{"formula": "RhIn2(1 1 1) surface", "sg": "No. 225", "case": "3.6 Å film", "xc": "HSE06", "remark": "doubtful", "density of states N(E) averaged over approximately E_F ± 0.2 eV [states/eV per atom]": 0.518}